Simulation summary

gas-phase dissociative electron attachment e⁻ + Hf(MeCp)Me(OMe) → HfMe(OMe)⁻ + MeCp
functional: PBE0-D3(BJ)//ωB97X-D3(BJ)
remark: not checked against measurements
thermochemical threshold at 0 K: 4.07 eV

the gas-phase ion-pair formation e⁻ + PI → P⁺ + I⁻ + e⁻
functional: ωB97M-V//ωB97X-D3(BJ)
remark: not checked against measurements
thermochemical threshold at 0 K: 9.45 eV

dissociative electron attachment to gas-phase SiCl2(CO) producing SiCl2⁻ and CO
functional: ωB97M-V//ωB97X-D3(BJ)
remark: not checked against measurements
thermochemical threshold at 0 K: -1.02 eV

dissociative electron attachment to gas-phase Hf(NCO)4 producing Hf(NCO)3⁻ and NCO
functional: r2SCAN-D4//ωB97X-D3(BJ)
remark: not checked against measurements
thermochemical threshold at 0 K: 4.25 eV

gas-phase dissociative ionization e⁻ + Zn(dmae) → Zn + dmae⁺ (rearranged) + 2 e⁻, dmae: 2-dimethylaminoethoxo
functional: ωB97M-V//ωB97X-D3(BJ)
remark: not checked against measurements
thermochemical threshold at 0 K: 6.45 eV

gas-phase ion-pair formation e⁻ + SiHMe2 → SiHMe⁺ + CH3⁻ + e⁻
functional: ωB97M-V//ωB97X-D3(BJ)
remark: not checked against measurements
thermochemical threshold at 0 K: 10.88 eV

electron-impact cracking of (SiH3)2O gas to SiH3⁺ + SiH3O + 2e⁻
functional: PBE0-D3(BJ)//ωB97X-D3(BJ)
remark: not checked against measurements
thermochemical threshold at 0 K: 13.43 eV

the gas-phase dissociative electron attachment e⁻ + AlMe2(NSi2H6) → AlMe2⁻ + NSi2H6
functional: B2GP-PLYP-D3(BJ)//ωB97X-D3(BJ)
remark: not checked against measurements
thermochemical threshold at 0 K: 4.22 eV

the gas-phase dissociative ionization e⁻ + RuCpH(CO)2 → RuCp(CO)2⁺ + H + 2 e⁻
functional: PBE0-D3(BJ)//ωB97X-D3(BJ)
remark: not checked against measurements
thermochemical threshold at 0 K: 10.00 eV

the gas-phase dissociative electron attachment e⁻ + AlMe2(NHtBu) → AlMe(NHtBu)⁻ + CH3
functional: r2SCAN-D4//ωB97X-D3(BJ)
remark: not checked against measurements
thermochemical threshold at 0 K: 2.43 eV

the gas-phase dissociative ionization e⁻ + CrO2Cl2 → CrO2Cl⁺ + Cl + 2 e⁻
functional: CCSD(T)//ωB97X-D3(BJ)
remark: not checked against measurements; some of this molecule's thresholds have a large triples correction
thermochemical threshold at 0 K: 13.52 eV

CrF + O⁺ + 2e⁻ channel in the electron ionization of gas-phase CrOF
functional: CCSD(T)//ωB97X-D3(BJ)
remark: not checked against measurements; a large triples correction
thermochemical threshold at 0 K: 18.88 eV

gas-phase dissociative ionization e⁻ + Ga(OiPr) → Ga⁺ + OiPr + 2 e⁻
functional: r2SCAN-D4//ωB97X-D3(BJ)
remark: not checked against measurements
thermochemical threshold at 0 K: 10.19 eV

dissociative electron attachment to gas-phase FeI(CO)4 producing FeI(CO)3⁻ and CO
functional: r2SCAN-D4//ωB97X-D3(BJ)
remark: not checked against measurements; the double hybrid and the other functionals disagree; a ground state's spin is unsure
thermochemical threshold at 0 K: -1.59 eV

the gas-phase dissociative electron attachment e⁻ + SiH3F → SiH2F⁻ + H
functional: B2GP-PLYP-D3(BJ)//ωB97X-D3(BJ)
remark: not checked against measurements
thermochemical threshold at 0 K: 2.57 eV

gas-phase dissociative electron attachment e⁻ + SbH2(SMe) → SbH(SMe) + H⁻
functional: ωB97M-V//ωB97X-D3(BJ)
remark: not checked against measurements
thermochemical threshold at 0 K: 1.89 eV

dissociative electron attachment to gas-phase SbH2(NCO) producing SbH2⁻ and NCO
functional: CCSD(T)//ωB97X-D3(BJ)
remark: not checked against measurements
thermochemical threshold at 0 K: 1.87 eV

GaF + Cl⁻ channel of DEA to gaseous GaFCl
functional: PBE0-D3(BJ)//ωB97X-D3(BJ)
remark: not checked against measurements
thermochemical threshold at 0 K: -1.57 eV

gas-phase ion-pair formation e⁻ + GaH2(OSiMe3) → GaH2⁺ + OSiMe3⁻ + e⁻
functional: CCSD(T)//ωB97X-D3(BJ)
remark: not checked against measurements
thermochemical threshold at 0 K: 8.87 eV

the gas-phase dissociative electron attachment e⁻ + SiCpF → SiF + Cp⁻
functional: B2GP-PLYP-D3(BJ)//ωB97X-D3(BJ)
remark: not checked against measurements
thermochemical threshold at 0 K: 1.47 eV

gas-phase dissociative ionization e⁻ + TiCl2(NEtMe) → TiCl2 + NEtMe⁺ (rearranged) + 2 e⁻
functional: ωB97M-V//ωB97X-D3(BJ)
remark: not checked against measurements
thermochemical threshold at 0 K: 8.50 eV

electron ionization of gaseous B(CF3)2 with neutral loss of B(CF3) to leave CF3⁺ and 2 free electrons
functional: ωB97M-V//ωB97X-D3(BJ)
remark: not checked against measurements
thermochemical threshold at 0 K: 12.15 eV

IF5 + F⁻ channel of DEA to gaseous IF6
functional: PBE0-D3(BJ)//ωB97X-D3(BJ)
remark: not checked against measurements
thermochemical threshold at 0 K: -2.08 eV

the gas-phase dissociative electron attachment e⁻ + CrO2(NH2)2 → CrO2(NH2) + NH2⁻
functional: B2GP-PLYP-D3(BJ)//ωB97X-D3(BJ)
remark: not checked against measurements; the double hybrid and the other functionals disagree; a structure keeps a stray imaginary mode; spin-contaminated
thermochemical threshold at 0 K: 4.26 eV

the gas-phase dissociative ionization e⁻ + BF2Cl → BFCl⁺ + F + 2 e⁻
functional: B2GP-PLYP-D3(BJ)//ωB97X-D3(BJ)
remark: not checked against measurements
thermochemical threshold at 0 K: 15.01 eV

TiF(OH)2 + F⁺ + 2e⁻ channel in the electron ionization of gas-phase TiF2(OH)2
functional: r2SCAN-D4//ωB97X-D3(BJ)
remark: not checked against measurements
thermochemical threshold at 0 K: 23.56 eV

dissociative electron attachment to gas-phase BCl3 yielding BCl2⁻ + Cl
functional: ωB97M-V//ωB97X-D3(BJ)
remark: not checked against measurements
thermochemical threshold at 0 K: 3.74 eV

gas-phase dissociative electron attachment e⁻ + EtCp → C5H4⁻ (SMILES [C]1C=CC=C1) + C2H5, parent molecule: ethylcyclopentadienyl radical
functional: ωB97M-V//ωB97X-D3(BJ)
remark: not checked against measurements
thermochemical threshold at 0 K: 2.74 eV

gas-phase dissociative electron attachment e⁻ + Mo(NMe2)3 → Mo(NMe2)2⁻ + NMe2
functional: r2SCAN-D4//ωB97X-D3(BJ)
remark: not checked against measurements
thermochemical threshold at 0 K: 2.70 eV

Sn(OH)(g) + e⁻ → Sn(g) + OH⁻(g)
functional: r2SCAN-D4//ωB97X-D3(BJ)
remark: not checked against measurements; an atom's spin-orbit lowering may be too small
thermochemical threshold at 0 K: 2.11 eV

dissociative electron attachment to gas-phase SiCl(NH2) producing SiCl⁻ and NH2
functional: ωB97M-V//ωB97X-D3(BJ)
remark: not checked against measurements
thermochemical threshold at 0 K: 3.46 eV

electron-induced ion-pair dissociation of gaseous AlF3(C2H4) into C2H4⁺ and AlF3⁻
functional: ωB97M-V//ωB97X-D3(BJ)
remark: not checked against measurements
thermochemical threshold at 0 K: 10.12 eV